Computed values

crystal, symmetry, functional, result
Al2 Y2 Zn1, "C2/m, #12", DFT (r2SCAN), theoretical energy gap 0.0 eV
Br5 F1 Rb2 Re1, "I4mm, #107", r2SCAN+rVV10, maximum sphere-projected spin moment 1.33 μ_B
Au4 Mg3 Sn1, "Im3̄m, #229", DFT (r2SCAN), interband ε_2 at 3 eV 4.4; interband ε_2 at 5 eV 2.4
Ga6 Ho1, "P4/nbm, #125", DFT (r2SCAN), 400–700 nm absorption cross section per volume of a sphere in water in the small-particle limit 7.6 μm²/μm³; 700–1350 nm absorption cross section per volume of a sphere in water in the small-particle limit 2.5 μm²/μm³
Cu2 Mn1 S3, "Cmc2₁, #36", DFT (r2SCAN), Cu magnetic moment -0.28 μ_B; Mn magnetic moment 3.64 μ_B
MnNi3Cu, C2, DFT (r2SCAN), density of states at the Fermi energy 0.81 per eV per atom
Bi3 Ca2 Pd4, "Cmce, #64", DFT (r2SCAN), 4d orbital population per Pd atom (occupied states) 9.5; occupied Pd 4d band center relative to the Fermi level -3.01 eV; 6s orbital population per Bi atom (occupied states) 1.8; occupied Bi 6s band center relative to the Fermi level -11.29 eV; 6p orbital population per Bi atom (occupied states) 3.6; occupied Bi 6p band center relative to the Fermi level -3.36 eV
Ag6 Ba1 In4, "P6̄, #174", DFT (r2SCAN), 400–700 nm absorption cross section per volume of a sphere in water in the small-particle limit 21 μm²/μm³; 700–1350 nm absorption cross section per volume of a sphere in water in the small-particle limit 3.3 μm²/μm³